DFT results

According to r2SCAN+D3(BJ), tantalum tin platinum sulfide (TaSn2Pt2S10) in C2/m has a formation energy per atom of -0.6 eV/atom.
At the RPA@r2SCAN level, LiSrSeF in P4/nmm (remark: doubtful: it includes the strain energy of another functional's geometry) shows a formation energy per atom of -2.7 eV/atom.
According to r2SCAN+D3(BJ), ScSb3S3Te3 in Pm has a formation energy per atom of -0.6 eV/atom.
At the rev-vdW-DF2 level, NbPt3S8 in C2/m shows a formation energy per atom of -0.6 eV/atom.
According to SOGGA, Ge2PbC2 in C2/m (remark: doubtful: it includes the strain energy of another functional's geometry) has a formation energy per atom of 0.7 eV/atom.
At the HSE06 level, SrGeF in R-3m shows a formation energy per atom of -2.3 eV/atom.
At the HSE06 level, intermetallic Nb3Co2Mo2 in R-3m shows a formation energy per atom of 0.1 eV/atom.
According to r2SCAN, cadmium rhodium fluoride (CdRhF6) in R-3 has a formation energy per atom of -2.0 eV/atom.
At the SevenNet-0 (machine-learned potential) level, intermetallic Mg2Zr2Sc in I4/mmm (remark: doubtful: it relaxed to a cell whose proportions differ from the given one's by over 8%) shows a formation energy per atom of 0.1 eV/atom.
At the LDA level, CaTiPt6 in P4/mmm (remark: doubtful: it includes the strain energy of another functional's geometry) shows a formation energy per atom of -0.8 eV/atom.
According to vdW-DF-cx, ordered ZnTe0.4S0.2Se0.4 in P1 (P1 order with 39% unlike pairs) (remark: doubtful: it includes the strain energy of another functional's geometry) has a formation energy per atom of -0.6 eV/atom.
At the RPA@r2SCAN level, intermetallic WFe4 in I4/m (remark: doubtful) shows a formation energy per atom of 0.2 eV/atom.
At the OFR2 level, scandium platinum aluminum silicide (Sc2PtAl4Si2) in I4/mmm (remark: doubtful: it includes the strain energy of another functional's geometry) shows a formation energy per atom of -0.7 eV/atom.
According to SCAN, TiPtS4 in P-3m1 (remark: doubtful: it includes the strain energy of another functional's geometry) has a formation energy per atom of -1.0 eV/atom.
At the r2SCAN level, intermetallic Y4RuNi3 in I4/mmm shows a formation energy per atom of -0.3 eV/atom.
According to WC, NiCuCl6 in R-3 (remark: doubtful: it includes the strain energy of another functional's geometry) has a formation energy per atom of -0.4 eV/atom.